{"compound": "Sn2Co3Ti2", "space_group": "R3m", "method": "r²SCAN", "bulk modulus B [GPa]": 150}
{"compound": "Co2BiO6", "space_group": "P-31m", "method": "r²SCAN+rVV10", "bulk modulus B [GPa]": 140}
{"compound": "Cu2GeTeS2", "space_group": "Imm2", "method": "r²SCAN", "bulk modulus B [GPa]": 71}
{"compound": "Sr2LuNbO6", "space_group": "P21/c", "method": "r²SCAN", "bulk modulus B [GPa]": 154}
{"compound": "15R-ZnS", "method": "r²SCAN+rVV10", "bulk modulus B [GPa]": 81, "observed": "ZnS (sphalerite, F-43m): bulk modulus 76.9 GPa"}
{"compound": "In2MgGeN4", "space_group": "Pc", "method": "r²SCAN", "bulk modulus B [GPa]": 150}
{"compound": "Mg5O4(OH)2", "space_group": "P-3m1", "method": "r²SCAN+rVV10", "bulk modulus B [GPa]": 102}
{"compound": "NiGd2BaO5", "space_group": "Immm", "method": "r²SCAN", "bulk modulus B [GPa]": 140}
{"compound": "OsHo4Te", "space_group": "Pnma", "method": "r²SCAN+rVV10", "bulk modulus B [GPa]": 67}
{"compound": "Cu2RhHf", "space_group": "I4/mmm", "method": "r²SCAN+rVV10", "bulk modulus B [GPa]": 187}
{"compound": "MoIn31O32", "space_group": "I4mm", "method": "r²SCAN", "bulk modulus B [GPa]": 96}
{"compound": "Sn2FeLa6", "space_group": "P-62m", "method": "r²SCAN", "bulk modulus B [GPa]": 45}
{"compound": "SnRhMg3", "space_group": "Cmcm", "method": "PBEsol", "bulk modulus B [GPa]": 72}
{"compound": "GaRh3Sc2", "space_group": "R-3m", "method": "r²SCAN", "bulk modulus B [GPa]": 162}
{"compound": "CdVO3", "space_group": "Pnma", "method": "r²SCAN", "bulk modulus B [GPa]": 94}
{"compound": "Al11Ti5", "space_group": "P4mm", "method": "r²SCAN", "bulk modulus B [GPa]": 117}
{"compound": "V10BaO15", "space_group": "Cmce", "method": "r²SCAN+U", "bulk modulus B [GPa]": 175}
{"compound": "Ru2Be2Al", "space_group": "I4/mmm", "method": "r²SCAN", "bulk modulus B [GPa]": 202}
{"compound": "Zn4Te3Se", "space_group": "I-42m", "method": "r²SCAN+rVV10", "bulk modulus B [GPa]": 56}
{"compound": "Pt2ScSi", "space_group": "Cmcm", "method": "r²SCAN", "bulk modulus B [GPa]": 189}
{"compound": "Cd2Si2SbP3", "space_group": "C2", "method": "r²SCAN+rVV10", "bulk modulus B [GPa]": 75}
{"compound": "SnRhS", "space_group": "Pbca", "method": "r²SCAN", "bulk modulus B [GPa]": 126}
{"compound": "WMnCu6Se8", "space_group": "F-43m", "method": "r²SCAN+rVV10", "bulk modulus B [GPa]": 42}
{"compound": "Fe6DyGe6", "space_group": "Cmcm", "method": "r²SCAN", "bulk modulus B [GPa]": 130}